Calculated properties

crystal; symmetry; case; functional; near-Fermi-level density of states (DOS, window half-width ≈ 0.4 eV) [states/eV per atom]
PdAs2; No. 139; neutral arsenic-site vacancy (V_As), 27-atom supercell; PBE+D3(BJ); 0.374
ordered Sn0.4Ge0.6; No. 8; -; r2SCAN+rVV10; 0.048
Ta2Se; No. 129; -; optB88-vdW; 0.551
CoNi3Si4; R3; -; DFT-PBE; 0.346